DFT results

Formula, Space group, Case, Functional, Remark, Result
bond scission of adsorbed CHCHO that gives C2H2* and O* on rhodium (211), -, -, harmonic transition-state theory on rev-vdW-DF2, this method missed its lab check on barriers, "base-10 logarithm of the forward reaction rate constant in s⁻¹ at 200 °C 6.0; base-10 logarithm of the forward reaction rate constant in s⁻¹ at 300 °C 7.2; base-10 logarithm of the forward reaction rate constant in s⁻¹ at 400 °C 8.0; log10 of the reverse rate constant in s⁻¹ at 300 °C, per site at unit coverages 2.3"
Y substituting for Hf paired with an O vacancy at the 180° domain wall on (100) in polar orthorhombic (Pca2₁) Hf0.5Zr0.5O2, -, "reversal of the tetragonal pattern without a polar-layer shift, cations ordered on alternate planes normal to c, one defect of charge +1 per 51 Å² of wall, at (0, 0, 0) and (-0.25, -0.25, 0.25) of the nonpolar prototype cell, O site in 3-fold coordination", r2SCAN+rVV10, -, "distance from Y to its nearest bonded neighbor at the lowest-energy domain-wall site 2.16 Å; net Bader charge of Y at its preferred position at the wall 2.23 e; smallest Y bond length, lower-energy domain 2.18 Å; Y Bader charge in the more stable domain 2.22 e"
alpha-Al2O3, R-3c, "interstitial O next to interstitial O, charge 0, atom: Al with 6 O at 1.80 to 2.10 Å, 1.8 Å from the defect", HSE06 ΔSCF on r2SCAN geometries, "such values missed their lab check, which had only other elements", Al 2p binding energy shift with respect to the pristine bulk -0.40 eV
Sr substituting for Hf paired with an O vacancy at the 180° domain wall on (010) in polar orthorhombic (Pca2₁) HfO2, -, "tetragonal mode preserved across the wall, polar layers in registry, charge state 0, defect pair at (0, 0, 0) and (0.25, -0.25, 0.25) in the nonpolar parent cell, 3-fold coordinated O site, one pair per 53 Å² of wall, wall motion with O remaining inside its cation tetrahedron", r2SCAN+rVV10, "not checked against measurements; the defect partly reverses its neighbours; the defect changes its form as the wall passes; a layer can be half reversed, so the wall's places are only nominal; an upper bound", "barrier to the wall stepping through the defect in the more favourable direction 0.070 eV; barrier to the wall stepping through the defect in the less favorable direction 1.862 eV; overall energy barrier for the domain wall to pass the defect, easier direction 0.920 eV; maximum cumulative energy rise as the domain wall passes the defect, harder direction 2.000 eV"
"Ca and Ti co-doped wurtzite Al0.75Sc0.25N (8.33% and 8.33% of cation sites, respectively)", -, "stress-free, Al28Sc12Ti4Ca4N48 SQS supercell, one configuration, monodomain", r2SCAN meta-GGA, the same calculation in r2SCAN+rVV10 missed its lab check, "d33 piezoelectric coefficient 20.1 pm/V; d31 piezoelectric coefficient -7.4 pm/V; d15 piezoelectric coefficient -2.6 pm/V; thin-film piezoelectric coefficient d33,f along c, substrate-clamped 11.20 pm/V"
TiN, No. 225, "dissolved Mn, chemical potentials bounded by the elemental phases or spontaneous vacancy formation, competing compounds not considered", optB86b-vdW on r2SCAN geometries, the same calculation in r2SCAN missed its lab check, "Q (V_N mechanism, equilibrium, Ti-rich, from the most stable site) 4.27 eV; activation energy for N-vacancy-mediated diffusion at equilibrium under N-rich conditions, referenced to the most stable site 11.82 eV"
F interstitial in amorphous In-Ga-Zn-O (In:Ga:Zn = 4:2:3), -, "fluoride site in the -1 state, F–cation distances 2.03 Å (Zn), 2.16 Å (In), 2.30 Å (In), EF at the CB edge, vs. ½F2", r2SCAN meta-GGA, a learned potential made the glass; not checked against measurements; one site in one model, E_f (q = -1) -3.74 eV
β-Ga2O3, No. 12, "Cu interstitial, defect charge +1, conc. 1E20 cm-3, w/o free-carrier scattering, directional avg.", r2SCAN + T-matrix and Boltzmann transport, this method missed its lab check on dopants that give free carriers; the defect's scattering is probably a little low, LTC at 300 K with the defect modelled as massless and altering only the interatomic force constants 16.3 W/(m K)
gas-phase dissociative ionization e⁻ + B(OiPr)3 → B(OiPr)2⁺ + OiPr + 2 e⁻, -, -, B2GP-PLYP-D3(BJ)//ωB97X-D3(BJ), not checked against measurements, thermochemical threshold Eth(0 K) 11.26 eV
bare Cu(111) surface, -, "ordered monolayer of the phosphonic acid C12H24F3O3P (R-PO(OH)2 → RPO3H* + ½ H2, R = 12,12,12-trifluorododecyl), surface density 4.55 molecules per nm², 1 in each cell", r2SCAN+rVV10 on rev-vdW-DF2 geometries, not checked against measurements, energy of reaction per attached molecule starting from the unfunctionalised substrate and the gas (negative if downhill) -2.62 eV; work function of the unfunctionalized surface 4.96 eV
CHC(O)CHCCHC/Ru(0001), -, -, rev-vdW-DF2, this method missed its lab check, "formation energy relative to CH4(g), H2O(g) and H2(g) 6.02 eV"
amorphous SiO2 with 4.1 OH per nm², -, "I atom (in HfI2; bonded to Hf; one of 2 alike) of the adsorbed product of the step O-H* + O-HfI3* → (O)2HfI2* + HI (earlier: HfI4 binds at O-H and loses I as HI), coverage 0.69 per nm²", r2SCAN+rVV10, "one small patch, and a learned potential made the glass; the surface is metastable, as it has a lower form; the product may have lower forms", r(I-Hf) 2.69 Å; height h above the top non-H atom of the adsorbate-free slab 3.0 Å